DFT results

Task: estimate the PBE0-D3(BJ) result for the gas-phase reaction [Ca(NH2)2]2 → 2 Ca(NH2)2 (remark: not checked against measurements).
Answer: Δ_dissH(298 K) 293.0 kJ mol⁻¹ and ΔS_rxn at 298 K and 1 bar 208 J/(mol K)

Q: What does PBE0-D3(BJ) give for the gas-phase reaction [Mg(OSiMe3)2]2 → 2 Mg(OSiMe3)2 (remark: not checked against measurements)?
A: The Δ_dissH(298 K) is 284.6 kJ mol⁻¹ and the ΔS_rxn at 298 K and 1 bar is 212 J/(mol K).

Task: estimate the PBE0-D3(BJ) result for the gas-phase reaction [Au(triaz)]2 → 2 Au(triaz) (triaz: 1,3-diisopropyltriazenido) (remark: not checked against measurements).
Answer: Δ_dissH(298 K) 435.1 kJ mol⁻¹ and ΔS_rxn at 298 K and 1 bar 237 J/(mol K)

Task: estimate the r²SCAN-D4//PBE0-D3(BJ) result for the gas-phase reaction [InMe]2 → 2 InMe.
Answer: Δ_dissH(298 K) 47.5 kJ mol⁻¹

Q: What does ωB97M(2)//PBE0-D3(BJ) give for the gas-phase reaction [Cu(NEt2)]2 → 2 Cu(NEt2) (remark: not checked against measurements)?
A: The Δ_dissH(298 K) is 270.6 kJ mol⁻¹.

Q: What does CCSD(T)//PBE0-D3(BJ) give for the gas-phase reaction [NbCl5]2 → 2 NbCl5 (remark: not checked against measurements)?
A: The Δ_dissH(298 K) is 62.2 kJ mol⁻¹.

Q: What does RPBE//PBE0-D3(BJ) give for the gas-phase reaction Zr2I8 → 2 ZrI4 (remark: not checked against measurements)?
A: The enthalpy change of dissociation at 298 K is -36.8 kJ mol⁻¹.

Q: What does r²SCAN-D4//PBE0-D3(BJ) give for the gas-phase reaction Hf2Br8 → 2 HfBr4 (remark: not checked against measurements)?
A: The enthalpy change of dissociation at 298 K is 14.9 kJ mol⁻¹.

Task: estimate the ωB97M-V//PBE0-D3(BJ) result for the gas-phase reaction [W(NH2)5]2 → 2 W(NH2)5 (remark: not checked against measurements; spin-contaminated; a ground state's spin is unsure).
Answer: Δ_dissH(298 K) 63.2 kJ mol⁻¹, Gibbs free energy change of the reaction at 298 K and 1 bar 0.0 kJ mol⁻¹, Gibbs free energy change of the reaction at 500 K and 1 bar -45 kJ mol⁻¹ and Gibbs free energy change of the reaction at 700 K and 1 bar -91 kJ mol⁻¹

Task: estimate the CCSD(T)//PBE0-D3(BJ) result for the gas-phase reaction [AlMe2(NEtMe)]2 → 2 AlMe2(NEtMe) (remark: not checked against measurements).
Answer: Δ_dissH(298 K) 231.8 kJ mol⁻¹

Task: estimate the r²SCAN-D4//PBE0-D3(BJ) result for the gas-phase reaction [BFCl2]2 → 2 BFCl2 (remark: not checked against measurements; the dimer is a loose pair).
Answer: Δ_dissH(298 K) 6.5 kJ mol⁻¹

Q: What does PBE0-D3(BJ) give for the gas-phase reaction [GaCl2(OiPr)]2 → 2 GaCl2(OiPr) (remark: not checked against measurements)?
A: The Δ_dissH(298 K) is 232.2 kJ mol⁻¹ and the ΔS_rxn at 298 K and 1 bar is 228 J/(mol K).

Q: What does ωB97M(2)//PBE0-D3(BJ) give for the gas-phase reaction [GeBr2]2 → 2 GeBr2 (remark: not checked against measurements)?
A: The Δ_dissH(298 K) is 77.1 kJ mol⁻¹.

Task: estimate the PBE0-D3(BJ) result for the gas-phase reaction [CaCl2]2 → 2 CaCl2 (remark: not checked against measurements).
Answer: Δ_dissH(298 K) 217.6 kJ mol⁻¹ and ΔS_rxn at 298 K and 1 bar 162 J/(mol K)

Task: estimate the ωB97M-V//PBE0-D3(BJ) result for the gas-phase reaction [In(OSiMe3)3]2 → 2 In(OSiMe3)3 (remark: not checked against measurements).
Answer: Δ_dissH(298 K) 268.4 kJ mol⁻¹, Gibbs free energy change of the reaction at 298 K and 1 bar 193 kJ mol⁻¹, Gibbs free energy change of the reaction at 500 K and 1 bar 140 kJ mol⁻¹ and Gibbs free energy change of the reaction at 700 K and 1 bar 88 kJ mol⁻¹

Q: What does PBE0-D3(BJ) give for the gas-phase reaction [InEtCl2]2 → 2 InEtCl2?
A: The Δ_dissH(298 K) is 134.7 kJ mol⁻¹ and the ΔS_rxn at 298 K and 1 bar is 199 J/(mol K).